First-principles data

Task: estimate the DFT (r2SCAN) result for ordered Zr0.25Ti0.75O2 (No. 8) (remark: doubtful).
Answer: effective mass of electrons 2.21 mₑ

Q: What does SCAN give for hafnium germanate (No. 115)?
A: The effective mass of electrons is 0.27 mₑ.